Computed values

We ran HSE06 hybrid DFT on SnSiGe$_2$ (P3m1) (P3m1 ordering, 33% unlike pairs) (remark: doubtful: the step to a band edge, which was taken from another method's bands, may not hold here) and found that its calculated electronic band gap is 0.0 eV.